Calculated properties

With HSE06, we obtain for Sc3CAs [Cmcm] (remark: doubtful: it includes the strain energy of another functional's geometry) a formation energy of -1.03 eV per atom. Calculations on a neutral magnesium-on-copper antisite defect (MgCu) (14-fold site) in Mg5RhCu4 [No. 123] (supercell size: 40 atoms, reference: pure elements) with SevenNet-0 (machine-learned potential) yield a formation energy of 0.37 eV. With PBEsol, we obtain for Ru2NiGeSi2 [No. 123] an elastic constant C33 of 401.1 GPa, an elastic constant C44 of 75.85 GPa, a Poisson's ratio (Hill average) of 0.340, a longitudinal speed of sound in a polycrystal of 6.279 km/s, a transverse speed of sound in a polycrystal of 3.094 km/s and an elastic Debye temperature of 447.3 K. Calculations on a slab cut parallel to the (010) plane of Ca2VO4 (slab thickness of about 14 Å, surface indexed in the ordered cell) with r2SCAN yield an ionization energy of 2.88 eV. Calculations on a neutral nitrogen-on-phosphorus antisite defect (NP) (next to 4 Al) in In2Al2NP3 [No. 156] (32-atom simulation cell) with rMS-RPBEl yield a calculated gap between filled and empty levels of 0.000 eV. With HISS, we obtain for K3PdH5 [No. 127] a calculated widest gap near the Fermi level of 4.668 eV and a calculated gap between filled and empty levels of 4.668 eV. Calculations on an indium atom occupying a tin lattice site (InSn) in MgGa2SnN4 [No. 121] (1 of 4 replaced) with r2SCAN yield a lattice constant a of 4.627 Å, a lattice constant c of 9.453 Å, a mean distance from the doped site to its 4 nearest neighbours of 2.136 Å and a change in volume per atom of 0.357 %. Calculations on ordered Ga0.25Al0.75As0.25P0.25Sb0.5 [No. 8] with MS2 yield a hole mass (harmonic mean over directions) of 0.211 m_e. Calculations on Ge substituting for Al (site 1 of 4) in Al6As5Sb [Pmm2] (1 in 12) with PET-OMat-S (machine-learned potential) yield a substitution energy of 1.25 eV. Calculations on WCrB [No. 62] with MACE-MPA-0 (machine-learned potential) yield a volume of 10.6 Å³ per atom. Calculations on ordered Cs0.5K0.5CdP [No. 164] with r2SCAN yield a calculated band gap of 0.70 eV. Calculations on the LiBa2RuO6(110) surface [No. 225] (d_slab = 5.6 Å) with PBEsol+DMFT yield a largest lasting moment of a d shell in the paramagnet of 0.629 μB and a largest instantaneous moment of a d shell of 1.756 μB. With GW (G0W0 from r²SCAN), we obtain for the HfSiC2(010) surface [No. 26] (d_slab = 18.6 Å) a calculated smallest direct gap of 1.001 eV. Calculations on a neutral silver vacancy defect (VAg) in Ag2MnSbSe4 [No. 31] (32-atom simulation cell) with PBEsol+DMFT yield a largest lasting moment of a d shell in the paramagnet of 4.456 μB and a largest instantaneous moment of a d shell of 4.505 μB. With HSE06, we obtain for the Ge3Si2C(11-20) surface [No. 156] (d_slab = 9.2 Å) (remark: doubtful: it includes the strain energy of another functional's geometry) a surface energy of 0.53 J/m². Calculations on a platinum atom occupying an aluminum lattice site (PtAl) in 2H delafossite AgAlO2 (1 of 8 replaced) with r2SCAN yield a lattice constant a of 2.909 Å, a lattice constant c of 12.44 Å, a mean distance from the doped site to its 6 nearest neighbours of 2.037 Å and a change in volume per atom of 3.501 %. Calculations on the LaRh2(10-10) surface [No. 194] (d_slab = 13.9 Å) with HSE06 yield a work function of 2.61 eV. With TM, we obtain for the CoFe(110) surface [No. 221] (d_slab = 4.0 Å) (remark: doubtful: it includes the strain energy of another functional's geometry) a surface energy of 2.95 J/m². With HSE06, we obtain for Sc4BiSe3 [No. 69] a calculated band gap of 0.00 eV. With LDA, we obtain for an indium atom occupying a tungsten lattice site (InW) in a sheet of WSe2 (1 of 12 replaced) (remark: doubtful) a work function of 5.32 eV. With BEEF-vdW, we obtain for PtS [No. 225] a Poisson's ratio (Hill average) of 0.387, a longitudinal speed of sound in a polycrystal of 3.940 km/s, a transverse speed of sound in a polycrystal of 1.691 km/s and an elastic Debye temperature of 223.9 K. Calculations on a ruthenium atom occupying an iridium lattice site (RuIr) in Ir2CoGa4 [No. 166] (1 of 8 replaced) with PBEsol yield a density of states within about 0.4 eV of the Fermi level of 0.585 states/eV per atom. With r2SCAN, we obtain for the Nb4W3(010) surface [No. 8] (d_slab = 8.0 Å) a surface energy of 3.23 J/m². With SevenNet-0 (machine-learned potential), we obtain for a lead atom occupying a germanium lattice site (PbGe) in antiperovskite Ca3GeN (1 of 8 replaced) a substitution energy of -0.01 eV.